r²SCAN+rVV10 predicts that the band of the C-C stretch of CH3 bonded to C (mixed with the rock of CH3 bonded to C; the higher in wavenumber of 2 such; 2 modes per cell) at the reacting site after the step O-H* + O-Hf(NEtMe)3* → (O)2Hf(NEtMe)2* + HNEtMe (earlier: Hf(NEtMe)4 binds at O-H and loses NEtMe as HNEtMe) on amorphous SiO2 slab bearing 4.1 OH per square nanometer of surface (1.5 nm² cell) (remark: such values missed their lab check in r2SCAN+rVV10; one small patch, and a learned potential made the glass; the product may have lower forms) has a harmonic wavenumber (intensity-weighted mean) of 1074 cm-1.